Calculated properties

Compound	Case	Functional	Remark	¹⁷O quadrupolar coupling constant C_Q [MHz]
am-InGaZnO$_{4}$	O atom (bonded to 2 In, 1 Ga and 1 Zn; 3.01 Å from the defect) at interstitial H (charge +1; as a hydroxyl; nearest metals Ga at 2.6 Å, In at 2.6 Å, Zn at 2.6 Å, Zn at 2.9 Å and Ga at 3.2 Å)	LAK on r²SCAN geometries	such values missed their lab check; a learned potential made the glass; includes a lasting rearrangement of the glass; the sign means little, as η is near 1	-3.71